DFT results

formula & symmetry & method & result \\
\hline
Y$_6$C$_3$Te$_2$ & C2/m & r²SCAN & elastic stiffness constant C$_{44}$ 45.3 GPa; elastic stiffness constant C$_{55}$ 46.9 GPa; elastic stiffness constant C$_{66}$ 51.3 GPa; elastic stiffness constant C$_{15}$ -12.2 GPa; elastic stiffness constant C$_{25}$ 12.7 GPa; elastic stiffness constant C$_{35}$ 0.8 GPa \\
In$_4$Se$_3$S$_2$ & C2/m & r2SCAN+rVV10 & elastic stiffness constant C$_{11}$ 75.6 GPa; elastic stiffness constant C$_{12}$ 38.3 GPa; elastic stiffness constant C$_{13}$ 27.2 GPa; elastic stiffness constant C$_{22}$ 109 GPa; elastic stiffness constant C$_{23}$ 35.7 GPa; elastic stiffness constant C$_{33}$ 83.4 GPa \\
Ca(H2SO4)2(HSO4)2 & P-1 & r2SCAN+rVV10 & elastic stiffness constant C$_{45}$ 2.8 GPa; elastic stiffness constant C$_{46}$ 3.4 GPa; elastic stiffness constant C$_{56}$ -4.1 GPa \\
Mn3TeO6 & R-3 & r2SCAN+U & elastic stiffness constant C$_{11}$ 207 GPa; elastic stiffness constant C$_{12}$ 94.2 GPa; elastic stiffness constant C$_{13}$ 97.2 GPa; elastic stiffness constant C$_{33}$ 178 GPa; elastic stiffness constant C$_{44}$ 54.5 GPa; elastic stiffness constant C$_{14}$ -3.6 GPa \\